DFT results

Q: What does HSE06 (partly with r2SCAN force constants) + T-matrix give for zirconium on the carbon site in 4H-SiC [P63mc] (4H phase, k site of the C sublattice, net charge +2, with off-center relaxation of Zr) (remark: not checked against measurements; the defect's scattering is probably a little low; a weak resonance can come from the cell's size; from a small supercell, whose images affect the defect strongly)?
A: The resonant phonon-scattering frequency is 2.8 THz.